C9H8AgN5O3S2 (space group P21) by r²SCAN+rVV10 → elastic stiffness constant C46 1.3 GPa
cerium rhodium boride CeRh3B2 (space group P6/mmm) by r²SCAN → average QTAIM atomic volume of Ce 17.9 Å³, average QTAIM atomic volume of Rh 15.5 Å³, average QTAIM atomic volume of B 7.8 Å³
lithium zinc germanide Li2ZnGe (space group P63/mmc) by r²SCAN → volume-normalised absorption cross-section of a small spherical particle in water over 400–700 nm 5.3 μm²/μm³, volume-normalised absorption cross-section of a small spherical particle in water over 700–1350 nm 1.4 μm²/μm³
In2SnGeBr6 (space group P4mm) by r²SCAN+rVV10 → CBM effective mass 0.25 m₀
CuAuIn2Se4 (space group I-42m) by r²SCAN+rVV10 → intensity reflection coefficient at 450 nm 28 %, intensity reflection coefficient at 550 nm 26 %, intensity reflection coefficient at 633 nm 27 %, intensity reflection coefficient at 650 nm 28 %
lithium thallium rhenium chloride LiTlReCl6 (space group P-31c) by r²SCAN+rVV10 shifted to the HSE06 gap → direct absorption onset at α = 1 μm⁻¹ 2.92 eV, theoretical absorption onset relative to the band gap 0.10 eV, direct absorption onset at α = 10 μm⁻¹ 3.09 eV, coefficient of direct absorption for 589 nm light 0.00 per μm, ideal solar cell efficiency for a 0.5 μm thick absorber with direct absorption only 4.6 %
CsCl-type TaW by r²SCAN → real part of the dielectric constant at a wavelength of 633 nm -3.2, imaginary part of the relative permittivity at 633 nm 15
zinc scandium sulfide ZnSc5S8 (space group F-43m) by r²SCAN → average net Bader charge per Zn atom 0.97 e, average net Bader charge per Sc atom 1.85 e, average net Bader charge per S atom -1.28 e
tin vanadium selenide SnV4Se8 (space group C2/m) by r²SCAN → barycentre of the filled part of the Se 4p band referenced to the Fermi energy -3.12 eV
C14H17NO2 (space group P21) by r²SCAN → band gap Eg neglecting spin-orbit coupling (r2SCAN) 4.46 eV
intermetallic BaCaMg2Ga2 (space group P-3m1) by r²SCAN → electric field gradient (EFG) Vzz at barium nuclei -5.33 ×10²¹ V/m², EFG asymmetry (Ba) 0.00, magnitude of e²qQ/h at the Ba site 30.4 MHz, Ba NQR frequency ν_NQR (highest line) 15.2 MHz, electric field gradient (EFG) Vzz at calcium nuclei 0.61 ×10²¹ V/m², EFG asymmetry (Ca) 0.00
intermetallic PtAu2 (space group C2/m) by r²SCAN → density of states at the Fermi level with spin-orbit coupling 0.48 per eV per atom
intermetallic Zr2Ag (space group C2/m) by r²SCAN → Zr 4d PDOS per atom integrated over occupied states 3.1, barycentre of the filled part of the Zr 4d band referenced to the Fermi energy -1.38 eV, Ag 4d PDOS per atom integrated over occupied states 9.7, barycentre of the filled part of the Ag 4d band referenced to the Fermi energy -5.34 eV
YZrPt2 (space group P21/m) by r²SCAN → bulk modulus K 136 GPa
lanthanum cobalt boride LaCo3B (space group Imma) by r²SCAN → (ρλ)_max (worst transport axis) 35.0 ×10⁻¹⁶ Ω m², spin polarization of the current 51 %
wurtzite CdSe (space group P63mc) by r²SCAN+rVV10 → VB1–VB2 splitting 0.00 eV